First-principles data

A tantalum-for-silicon substitution in 4H-silicon carbide (space group P6$_{3}$mc) (4H polytype, charge 0, spin 1/2, on the quasi-cubic site of Si, about C1 symmetry, nucleus: Si with 4 C at 1.87 to 1.90 Å, 3.21 Å from the atom with the most spin) was studied in DD-PBE0 on HSE06 geometries (remark: not fully relaxed; the isotropic part lacks core polarization), where its Si-29 contact hyperfine constant equals -64.7 MHz and its anisotropic HF interaction constant b for ²⁹Si (defined by A∥ = a + 2b) equals -2.62 MHz.

Within PBEsol on HSE06 geometries, the manganese interstitial adjacent to gallium at a substitutional site in silicon (Si) (charge +1, spin 5/2, about C3v symmetry, nucleus: Si with 3 Si at 2.35 to 2.40 Å, 1 Ga at 2.49 Å and 1 Mn at 2.71 Å, 2.71 Å from the atom with the most spin, mean of 3 alike) (remark: the isotropic part lacks core polarization) is found to have a Si-29 contact hyperfine constant of -4.49 MHz and an anisotropic HF interaction constant b for ²⁹Si (defined by A∥ = a + 2b) of -2.05 MHz.

Within PBEsol on HSE06 geometries, an osmium-for-silicon substitution in β-silicon nitride (charge +2, spin 1, about Cs symmetry, nucleus: Si with 4 N at 1.71 to 1.79 Å, 3.1 Å from the atom with the most spin, mean of 2 alike) (remark: the ground state is unsure; the isotropic part lacks core polarization) is found to have a Si-29 contact hyperfine constant of -8.13 MHz and an anisotropic HF interaction constant b for ²⁹Si (defined by A∥ = a + 2b) of -0.97 MHz.